First-principles data

Mg₆ZnCoO₈ (space group P4/mmm, No. 123)
functional: r2SCAN+U
in-plane electron effective mass m*_ab: 33 m₀

Sm₃OSF₅ (space group Pm, No. 6)
functional: DFT (r2SCAN)
CBM effective mass: 0.68 m₀

La₂MgIn₅ (space group I4/mmm, No. 139)
functional: DFT (r2SCAN)
ρλ product along the least favorable axis: 19.4 ×10⁻¹⁶ Ω m²

CsSbO₂ (space group C2/c, No. 15)
functional: DFT (r2SCAN)
K/μ: 1.94
v_l: 2.89 km/s
shear sound velocity: 1.60 km/s
average elastic wave velocity v_m: 1.78 km/s
Debye temperature θ_D: 184 K
κ_ph,min: 0.41 W m-1 K-1

YZn₃Si (space group I4mm, No. 107)
functional: DFT (r2SCAN)
elastic modulus c11: 170 GPa
elastic modulus c12: 56.1 GPa
elastic modulus c13: 53.8 GPa
elastic modulus c33: 178 GPa
elastic modulus c44: 75.5 GPa
elastic modulus c66: 62.6 GPa

SrY₄Si₃O₁₃ (space group P6₃, No. 173)
functional: DFT (r2SCAN)
c-axis hole effective mass: 1.4 m₀

PtAgZn₂ (space group P4/mmm, No. 123)
functional: DFT (r2SCAN)
calculated E_g: 0.00 eV

YSc₂Ru (space group Immm, No. 71)
functional: DFT (r2SCAN)
wavelength of the reflectance dip: 600 nm
reflectance at the dip: 45 %

La₃CuGa₂ (space group Pnma, No. 62)
functional: DFT (r2SCAN)
net magnetic moment μ: 0.03 μB per atom

BaCe₂CoS₅ (space group I4/mcm, No. 140)
functional: r2SCAN shifted to the HSE06 gap
calculated energy difference ΔE (absorption onset minus band gap): 0.02 eV
E_onset (direct absorption, α = 10/μm): 2.36 eV
α at 589 nm (direct transitions only): 0.00 per μm
ideal PCE at 0.5 μm absorber thickness (direct transitions only): 15.8 %

NaUO2F2 (space group P21/c)
functional: r2SCAN+U
formation energy per atom: -3.40 eV per atom

La₃Ni₂In₄ (space group C2/m, No. 12)
functional: DFT (r2SCAN)
principal EFG component V_zz at the Ni site: 7.39 ×10²¹ V/m²
EFG asymmetry parameter η at the Ni site: 0.17
Ni NQCC (absolute value): 28.9 MHz
highest nuclear quadrupole resonance frequency of nickel: 14.5 MHz

Sr₂Pd₃Zn₅ (space group Ibam, No. 72)
functional: DFT (r2SCAN)
principal EFG component V_zz at the Sr site: 1.37 ×10²¹ V/m²
EFG asymmetry parameter η at the Sr site: 0.43
Sr NQCC (absolute value): 10.1 MHz
highest nuclear quadrupole resonance frequency of strontium: 1.66 MHz

Sc₂CuAgSn₂ (space group P3m1, No. 156)
functional: DFT (r2SCAN)
formation energy per atom: -0.53 eV per atom

Y₃MnPt₁₂ (space group P4/mmm, No. 123)
functional: DFT (r2SCAN)
V/N: 16.6 Å^3/atom

Rb₂PbCl₂F₄ (space group I4/mmm, No. 139)
functional: r2SCAN+rVV10
formation energy per atom: -2.30 eV per atom

MgRu₂Si₂ (space group I4/mmm, No. 139)
functional: DFT (r2SCAN)
principal EFG component V_zz at the Mg site: -1.62 ×10²¹ V/m²
EFG asymmetry parameter η at the Mg site: 0.00
Mg NQCC (absolute value): 7.78 MHz
highest nuclear quadrupole resonance frequency of magnesium: 2.33 MHz
principal EFG component V_zz at the Ru site: 8.72 ×10²¹ V/m²
EFG asymmetry parameter η at the Ru site: 0.00

Y₂IrAu₃Al₄ (space group P4̄m2, No. 115)
functional: DFT (r2SCAN)
free-carrier plasma frequency: 4.34 eV
rms electron group velocity at E_F: 5.17 ×10⁵ m/s
electrical resistivity times electron MFP: 14.3 ×10⁻¹⁶ Ω m²
smallest intraband plasma frequency: 3.01 eV
Drude plasma energy (maximum over directions): 4.87 eV
best-axis ρλ: 11.2 ×10⁻¹⁶ Ω m²

SrLaTiO₄ (space group Aem2, No. 39)
functional: r2SCAN+U
magnetic moment on the titanium atom: 0.65 μ_B

YAg3F6 (space group R-3c)
functional: DFT (r2SCAN)
energy offset between the first and second valence bands: 0.00 eV

Ca₃GdSb₃ (space group Cc, No. 9), gadolinium-155 Mössbauer spectra
functional: r2SCAN+rVV10
Gd isomer shift relative to the SmPd₃ source: 0.50 mm/s
Mössbauer quadrupole coupling of gadolinium: -1.55 mm/s
principal EFG component V_zz at the Gd site: -3.53 ×10²¹ V/m²
EFG asymmetry parameter η at the Gd site: 0.37

AgMgIn₄Se₈ (space group R3m, No. 160)
functional: r2SCAN+rVV10
formation energy per atom: -0.67 eV per atom

Dy2Ni2Sn (space group P4/mbm)
functional: DFT (r2SCAN)
ħω_p (intraband, unscreened): 4.07 eV
lowest principal unscreened plasma frequency: 3.33 eV
lowest plasmon energy: 14.97 eV
localized surface plasmon resonance quality factor −ε_1/ε_2 at 633 nm: 0.14
solar absorptivity of the opaque material: 41 %
visible light transmittance of a 10 nm film: 25 %

Sc₄ZrIn₃ (space group I4/mmm, No. 139)
functional: DFT (r2SCAN)
Zr NQCC (absolute value): 5.44 MHz
highest nuclear quadrupole resonance frequency of zirconium: 1.63 MHz